DFT results

a-SiO2 (4.1 OH/nm²), reaction O-[C2H6ClSi]* + HfCl4 → O-HfCl3* + [C2H6ClSi]Cl at a full inhibitor layer of dichlorodimethylsilane (bound by SiMe2Cl2 + H* → SiC2H6Cl* + HCl; 2.8 per nm²), less one molecule per cell,, 1.45 nm² cell, gas at 10 Pa by transition-state theory on ωB97M-V//r²SCAN+rVV10 (remark: not checked against measurements; one patch of a glass that a learned potential made; the slab has a lower form; with estimated vibrations) → lg(r_net / s⁻¹) per site, competing pathways excluded, T = 150 °C -14.4, lg(r_net / s⁻¹) per site, competing pathways excluded, T = 250 °C -11.8, lg(r_net / s⁻¹) per site, competing pathways excluded, T = 350 °C -10.0